silanol-terminated SiO$_2$ (α-cristobalite, (101) face) with 4.9 single ≡Si–OH sites per nm², Hf atom (in Br2H2HfN; bonded to N and 2 Br, and to 2 O of the surface) of the adsorbed product of the step O-HfBr3* + NH3 → O-HfBr2(NH2)* + HBr (earlier: HfBr4 binds at O-H and loses Br as HBr), θ = 0.61 nm⁻²; r2SCAN ΔSCF on r2SCAN+rVV10 geometries (remark: its lab check passed, but had no case like this; its calibration, in a metal, may not carry over; the product may have lower forms; less sure for a transition metal in a compound); Hf 4f7/2 core-level binding energy (CLBE, from the surface's pre-adsorption vacuum level, aligned to one measured peak): 22.89 eV
pristine ($\bar{1}$11) facet of m-HfO$_2$, surface Hf atom (bonded to H and 6 O; 1.3 Å below the adsorbate-free surface's top heavy atom) beside reacted SiH3(NiPr2) (split into C6H16NSi (on O) and H (on Hf)), θ = 0.76 nm⁻²; HSE06 ΔSCF on r2SCAN+rVV10 geometries (remark: its lab check passed, but had no case like this; its calibration, in a metal, may not carry over; other products may be lower; less sure for a transition metal in a compound); Hf 4f7/2 core-level binding energy (CLBE, from the surface's pre-adsorption vacuum level, aligned to one measured peak): 21.25 eV